Computed values

DFT (r2SCAN) gives V8C3N2 [C2/m] a 11 component of the elastic stiffness tensor in Voigt notation of 452 GPa, a 12 component of the elastic stiffness tensor in Voigt notation of 114 GPa, a 13 component of the elastic stiffness tensor in Voigt notation of 150 GPa, a 22 component of the elastic stiffness tensor in Voigt notation of 442 GPa, a 23 component of the elastic stiffness tensor in Voigt notation of 157 GPa and a 33 component of the elastic stiffness tensor in Voigt notation of 417 GPa.
DFT (r2SCAN) predicts that cubic Sn1 Sr2 [Fm-3m, #225] has a tin 5s occupation number per atom of 1.7, a normalized first moment of the occupied Sn 5s projected density of states about the VBM of -6.05 eV, a tin 5p occupation number per atom of 4.6 and a normalized first moment of the occupied Sn 5p projected density of states about the VBM of -0.56 eV.
DFT (r2SCAN) predicts that tetragonal In4 La9 [I4/m, #87] has an indium 5p occupation number per atom of 2.1 and an indium 5p band centre (filled states only, Fermi level at zero) of -1.31 eV.
DFT (r2SCAN) predicts that orthorhombic Ba1 La1 Sn2 [Cmcm, #63] has a DOS(EF) (with SOC) of 0.48 per eV per atom.
GW (G₀W₀@r2SCAN) gives cubic spinel ZnGa2O4 a computed smallest direct gap of 5.23 eV, a QP weight at the VBM of 0.79, a CBM quasiparticle weight Z of 0.85, a computed SOC-corrected band gap of 4.98 eV and a computed direct gap Eg,dir with spin-orbit coupling included of 5.23 eV.
DFT (r2SCAN) gives triclinic Ag2 Cr1 F8 [P-1, #2] a 11 component of the elastic stiffness tensor in Voigt notation of 184 GPa, a 12 component of the elastic stiffness tensor in Voigt notation of 33.5 GPa, a 13 component of the elastic stiffness tensor in Voigt notation of 17.4 GPa, a 22 component of the elastic stiffness tensor in Voigt notation of 69.4 GPa, a 23 component of the elastic stiffness tensor in Voigt notation of 57.6 GPa and a 33 component of the elastic stiffness tensor in Voigt notation of 157 GPa.
r2SCAN+rVV10 predicts that monoclinic C21H15F2NO [P21, #4] has an energy offset between the first and second valence bands of 0.00 eV.
r2SCAN+U+rVV10 predicts that orthorhombic CoCl2·H2O [Pna21, #33] has a ⟨V_Bader⟩(Co) of 10.2 Å^3, a ⟨V_Bader⟩(O) of 17.1 Å^3, a ⟨V_Bader⟩(H) of 2.0 Å^3 and a ⟨V_Bader⟩(Cl) of 27.1 Å^3.
DFT (r2SCAN) gives monoclinic Ir2 Mg3 Sr2 [C2/m, #12] a 11 component of the elastic stiffness tensor in Voigt notation of 82.7 GPa, a 12 component of the elastic stiffness tensor in Voigt notation of 26.7 GPa, a 13 component of the elastic stiffness tensor in Voigt notation of 34.5 GPa, a 22 component of the elastic stiffness tensor in Voigt notation of 96.6 GPa, a 23 component of the elastic stiffness tensor in Voigt notation of 59.6 GPa and a 33 component of the elastic stiffness tensor in Voigt notation of 85.8 GPa.
r2SCAN+rVV10 gives orthorhombic NaI·H2O [Pmma, #51] a me*[001] of 0.31 mₑ, a conduction-band effective mass along a of 0.36 mₑ and a b-axis electron effective mass of 0.37 mₑ.
r2SCAN+rVV10 gives monoclinic C2H5LiS [P21/c, #14] an electron m* at 4° relative to [10−1] of 0.77 mₑ, an electron m* at 7° relative to [101] of 1.0 mₑ and a b-axis electron effective mass of 1.2 mₑ.
r2SCAN+rVV10 predicts that FrAu3S2 [P-3m1] has an enthalpy of formation of -0.5 eV/atom.
r2SCAN+rVV10 predicts that SnBiAs2 [R-3m] has an electronic density of states at the Fermi level N(EF) of 0.43 per eV per atom.
DFT (r2SCAN) predicts that cubic Ga1 Rh1 Sc1 Zn1 [F-43m, #216] has a reflectivity at 450 nm of 38 %, a reflectivity at 550 nm of 55 %, a reflectivity at 633 nm of 47 % and a reflectivity at 650 nm of 46 %.
DFT (r2SCAN) predicts that orthorhombic Hf1 Mo1 Si1 [Pnma, #62] has a principal component of the electric field gradient at the hafnium site of 7.29 ×10²¹ V/m², an asymmetry parameter η of the Hf EFG tensor of 0.26, an abs(CQ) for Hf of 594 MHz, a frequency of the uppermost Hf NQR line of 126 MHz, a principal component of the electric field gradient at the molybdenum site of -6.38 ×10²¹ V/m² and an asymmetry parameter η of the Mo EFG tensor of 0.97.
r2SCAN+rVV10 gives MFM-300(Sc) (C16H8O10Sc2) an average electron effective mass of 2.10 mₑ.